DFT results

Mg3ZnO4 (space group P63/mmc) / HSE06 with spin-orbit coupling where it matters, over all directions / mean electron mass 0.34 electron masses
W$_{3}$TeSe$_{5}$ (space group Cm, monoclinic), (11-4) surface plane / r2SCAN+rVV10 / surface energy 0.9 J/m²
Ba$_{5}$Bi$_{3}$O (space group I4/mcm, tetragonal) / r2SCAN+rVV10 / largest atomic moment 0.22 μB / magnetisation 0.00 T / lead of parallel spins over the best other order -7 meV per magnetic atom
KTl$_{5}$In$_{6}$Se$_{12}$ (space group P4/nbm, tetragonal), (110) surface plane / r2SCAN+rVV10 / surface energy 0.4 J/m²